Computed values

Q: What does transition-state theory on rev-vdW-DF2//r2SCAN+rVV10 give for bis(tert-butylimido)bis(dimethylamido)molybdenum adsorbed on a full inhibitor layer of bis(dimethylamino)dimethylsilane (bound by SiMe2(NMe2)2 + H* → SiC4H12N* + C2H7N; 2.1 per nm²), less one molecule per cell, on amorphous SiO2 with 4.1 OH per 100 Å² of surface (at a gas pressure of 10 Pa, in a 1.45 nm² simulation cell) (remark: not checked against measurements; one patch of a glass that a learned potential made; the reference layer relaxed to a lower form; the slab has a lower form; with estimated vibrations)?
A: The log10 of the equilibrium fractional coverage by the intact molecule at 250 °C, ignoring reactions is -8.8.